DFT results

Sn₃TiS₇Se (R3m) by WC (remark: doubtful: it includes the strain energy of another functional's geometry) → formation energy -0.7 eV/atom
Co₇Cr₃ (C2/m) by MACE-MPA-0 (machine-learned potential) (remark: without LO-TO splitting) → highest zone-center phonon 224 cm-1
GaZnCu₂Y₄ (R3̄m) by DFT (PBEsol) → density of states within about 0.2 eV of the Fermi level 0.941 states/eV per atom, shear modulus (Hill average) 32.20 GPa, Young's modulus (Hill average) 84.24 GPa, elastic constant C11 121.2 GPa, elastic constant C12 52.33 GPa, elastic constant C13 47.67 GPa
Be4ZnTe5 (I-4m2) by PBEsol0 → theoretical smallest direct gap 3.267 eV, median energy of the optical transitions 6.525 eV
NbW₅Ta (Fmm2) by DFT (PBEsol) → formation energy -0.1 eV/atom
CoPtPd2 (I-4m2) by DFT (r2SCAN) → elastic constant C12 176.0 GPa, elastic constant C13 167.4 GPa, elastic constant C33 228.0 GPa, elastic constant C44 103.5 GPa, largest spin moment on one atom 2.261 μB, Poisson's ratio (Hill average) 0.339
C16H11IO (P1) by HSE06+D3 → theoretical smallest direct gap 3.035 eV
C2N2Te3 (Pnma) by hybrid DFT (HSE06) → theoretical smallest direct gap 2.291 eV
Ac₂SeH₄ (R3̄m) by DFT (r2SCAN) → theoretical smallest direct gap 3.193 eV
TaSc₂Mg₂ (I4/mmm) by DFT-LDA (remark: doubtful: it includes the strain energy of another functional's geometry) → formation energy 0.1 eV/atom
C₅OsSe₅ (C2/c) by rVV10 → hole mass (harmonic mean over directions) 1.065 m_e
Ru5Mo3 (P4/mmm), on the lattice of W5Mo3 by hybrid DFT (HSE06) → density of states within about 0.2 eV of the Fermi level 0.503 states/eV per atom
MnFe (Cmmm), -1.2% biaxial strain in the (010) plane by DFT (PBEsol) (remark: doubtful) → magnetic moment 0.0 μB/atom
cadmium silicon phosphide chalcopyrite, -0.75% biaxial strain in the (001) plane by hybrid DFT (HSE06) → theoretical smallest direct gap 2.091 eV, hole mass (harmonic mean over directions) 0.309 m_e, energy relative to the unstrained cell 0.825 meV/atom, mean in-plane stress, positive in tension -0.837 GPa [experiment: unstrained CdSiP2 (chalcopyrite, I-42d): smallest direct gap 2.71 eV (90 K, thermoreflectance), hole mass 0.7 m_e]
NbFeBiSrO₆ (R3) by MS2 → magnetic moment 0.4 μB/atom
Ni₈Fe₃Mn (Fmmm), +1.5% shear strain between [001] and [010] by MACE-MPA-0 (machine-learned potential) → energy relative to the unstrained cell 1.051 meV/atom, shear stress 2.000 GPa